Within CCSD(T)//PBE0-D3(BJ), the gas-phase reaction Si(NHiPr)(OMe)3 → SiH(OMe)3 + HN=CMe2 (remark: not checked against measurements) is found to have a reaction enthalpy at 298 K of 153.6 kJ/mol.
Within PW6B95-D3(BJ)//ωB97X-D3(BJ), the gas-phase reaction C6H5NH2 + cyclo[OSiH2OSiH2OSiH2OSiH2] → C6H5NHSiH2OSiH2OSiH2OSiH2OH (second reactant: a molecular model of a siloxane ring of four Si; surface modeled: silica) (remark: not checked against measurements) is found to have an enthalpy of reaction at 298 K of 17.3 kJ/mol.
Within RPBE//PBE0-D3(BJ), the gas-phase reaction AlHF2 → AlF + HF (remark: the same calculation in ωB97M-V missed its lab check) is found to have a reaction enthalpy at 298 K of 209.9 kJ/mol.
the gas-phase ligand exchange MoCp(CO)2(NO) + AlH3 → MoH(CO)2(NO) + AlH2Cp was studied in ωB97M-V//ωB97X-D3(BJ) (remark: not checked against measurements), where its enthalpy of reaction at 298 K equals 225.3 kJ/mol, its Gibbs free energy of reaction at 100 °C and 1 bar equals 207.0 kJ/mol, its Gibbs free energy of reaction at 200 °C and 1 bar equals 201.4 kJ/mol, its Gibbs free energy of reaction at 300 °C and 1 bar equals 195.7 kJ/mol and its Gibbs free energy of reaction at 400 °C and 1 bar equals 189.9 kJ/mol.
the gas-phase reaction CH2CHC(O)CHCHCCH → CH2CHCO + CHCHCCH was studied in ωB97M-V//PBE0-D3(BJ) (remark: not checked against measurements), where its reaction enthalpy at 298 K equals 399.2 kJ/mol.
Within r2SCAN-D4//PBE0-D3(BJ), the gas-phase reaction SiH3OC(CF3)(CHC(CF3)(O)) → SiH3OC(CF3)(CHCO) + CF3 (remark: not checked against measurements) is found to have a reaction enthalpy at 298 K of 310.3 kJ/mol.
Within ωB97M-V//ωB97X-D3(BJ), the metathesis reaction SiH2Cl2 + Zn(C2H5)2 → SiHCl2CH2CH3 + ZnH(C2H5) in the gas phase (remark: not checked against measurements) is found to have an enthalpy of reaction at 298 K of -46.7 kJ/mol, a Gibbs free energy of reaction at 100 °C and 1 bar of -43.9 kJ/mol, a Gibbs free energy of reaction at 200 °C and 1 bar of -43.8 kJ/mol, a Gibbs free energy of reaction at 300 °C and 1 bar of -43.8 kJ/mol and a Gibbs free energy of reaction at 400 °C and 1 bar of -43.9 kJ/mol.
Within ωB97M-V//PBE0-D3(BJ), the gas-phase reaction SeH(SMe) → Se + MeSH (remark: not checked against measurements) is found to have a reaction enthalpy at 298 K of 177.6 kJ/mol, a Gibbs free energy of reaction at 298 K and 1 bar of 143 kJ/mol, a Gibbs free energy of reaction at 500 K and 1 bar of 119 kJ/mol and a Gibbs free energy of reaction at 700 K and 1 bar of 96 kJ/mol.
Within PW6B95-D3(BJ)//ωB97X-D3(BJ), the gas-phase reaction MoF6 + cyclo[NHSiH2NHSiH2] → Mo(cyclo[NSiH2NHSiH2])F5 + HF (second reactant: a molecular model of a silazane ring of two Si; surface modeled: silicon nitride) (remark: not checked against measurements; a structure keeps a stray imaginary mode) is found to have an enthalpy of reaction at 298 K of -7.6 kJ/mol.
the gas-phase reaction Al(C2H5)2Cp → AlH(C2H5)Cp + C2H4 was studied in PBE0-D3(BJ) (remark: the same calculation in ωB97M-V missed its lab check), where its reaction enthalpy at 298 K equals 131.2 kJ/mol and its ΔrS(298 K, 1 bar) equals 153 J/(mol K).
Within ωB97M-V//PBE0-D3(BJ), the gas-phase reaction Y(OEt)3 → Y(OH)(OEt)2 + C2H4 (remark: not checked against measurements) is found to have a reaction enthalpy at 298 K of 56.3 kJ/mol, a Gibbs free energy of reaction at 298 K and 1 bar of 9 kJ/mol, a Gibbs free energy of reaction at 500 K and 1 bar of -25 kJ/mol and a Gibbs free energy of reaction at 700 K and 1 bar of -60 kJ/mol.
the gas-phase reaction HfCpCl3 + Si(OH)(OSiH3)3 → Hf(OSi(OSiH3)3)CpCl2 + HCl (second reactant: a molecular model of a lone silanol; surface modeled: silica) was studied in PBE0-D3(BJ)//ωB97X-D3(BJ) (remark: not checked against measurements), where its enthalpy of reaction at 298 K equals -7.0 kJ/mol.